Calculated properties

ZrO$_{2}$ (101) (tetragonal zirconia type) with a Pt (111) overlayer
functional: r2SCAN+rVV10
remark: this method failed a lab check: a work of adhesion's change between two substrates
work of separation: 1.31 J/m²
work of adhesion (at most twice the metal's surface energy): 1.31 J/m²
contact angle: 112 degrees